Calculated properties

Formula & System & Method & Remark & Thermodynamic threshold (T = 0 K) [eV] \\
\hline
gas-phase dissociative electron attachment e⁻ + hmds → (CH3)2SiNSi(CH3)3 + CH3⁻ & parent molecule: bis(trimethylsilyl)aminyl radical & ωB97M-V//ωB97X-D3(BJ) & not checked against measurements & 1.56 \\
the gas-phase dissociative ionization e⁻ + AsOBr3 → AsBr3 + O⁺ + 2 e⁻ & - & ωB97M-V//ωB97X-D3(BJ) & not checked against measurements & 16.70 \\
electron-impact fragmentation of H$_{2}$NO gas into the cation NH$_{2}$⁺ and the atomic anion O⁻ & - & r²SCAN-D4//ωB97X-D3(BJ) & not checked against measurements & 13.51 \\
gas-phase dissociative electron attachment e⁻ + AuMe → Au + CH3⁻ & - & PBE0-D3(BJ)//ωB97X-D3(BJ) & not checked against measurements & 2.64 \\
InF(NH$_{2}$)⁻ + F dissociation channel of electron attachment to an isolated InF$_{2}$(NH$_{2}$) molecule & - & r²SCAN-D4//ωB97X-D3(BJ) & not checked against measurements & 2.25 \\
gas-phase dissociative ionization e⁻ + AlMe(PH3) → Al(PH3) + CH3⁺ + 2 e⁻ & - & PBE0-D3(BJ)//ωB97X-D3(BJ) & not checked against measurements & 12.65 \\
SiF⁻ + O dissociation channel of electron attachment to an isolated SiOF molecule & - & PBE0-D3(BJ)//ωB97X-D3(BJ) & not checked against measurements & 4.60 \\
loss of Br⁻ from RuBr$_{3}$ on gas-phase electron attachment to leave neutral RuBr$_{2}$ & - & ωB97M-V//ωB97X-D3(BJ) & not checked against measurements & -1.46 \\